| Formula | System | Method | Remark | Infrared intensity I_⊥ (per cell, field perpendicular to the surface plane) [km/mol] |
|---|---|---|---|---|
| α-cristobalite SiO2(101) with 4.9 single silanols per nm² | band of the antisymmetric deformation of CH3 bonded to O (4 modes per cell) at the reacting site after the step O-H* + SiPh(OMe)3 → O-SiPh(OMe)2* + MeOH, 1.6 nm² cell | rev-vdW-DF2 | not checked against measurements; the product may have lower forms | 6.7 |
| Si(110) covered with hydrogen except at the reacting site | band of the antisymmetric N-H stretch of NH2 bonded to Si (one mode per cell) at the reacting site after the step NH3(g) → NH2* + H* (at two bonded surface atoms (bare Si and bare Si)), A_cell = 1.3 nm² | r²SCAN+rVV10 | not checked against measurements; this method's intensities are noisy on Si and Ge, and weak ones by twofold or more; the product may have lower forms | 0.0 |